Si(111):Cl with one Cl per top Si, etch step (*Si)3SiCl + H2O(g) + H2O(g) → (*Si)3Si(OH) + HCl(g) + H2O(g) (H2O replacing Cl, with a second H2O as the proton's relay), 1.15 nm² cell; HSE06-D3(BJ)//r2SCAN+rVV10 (remark: r2SCAN+rVV10 missed its lab check on barriers); ΔE‡ relative to the adsorbed state 0.95 eV; TS energy relative to separated reactants 0.51 eV; E_a,rev (from the adsorbed products) 0.95 eV; overall activation energy with desorption included, taken as the largest climb from any state to a later one 1.02 eV
amorphous SiO2 with 4.1 OH per nm², reaction O-H* + (O)2AlMe* → (O)3Al* + CH4 (later ligand exchange; following O-H* + AlMe3 → O-AlMe2* + CH4 and then O-H* + O-AlMe2* → (O)2AlMe* + CH4; the grafted Al is bonded to two O and one OH of the surface), 1.45 nm² cell; ωB97M-V//r2SCAN+rVV10 with a CCSD(T) cluster correction (remark: r2SCAN+rVV10 missed its lab check on barriers; one patch of a glass that a learned potential made); activation energy 1.19 eV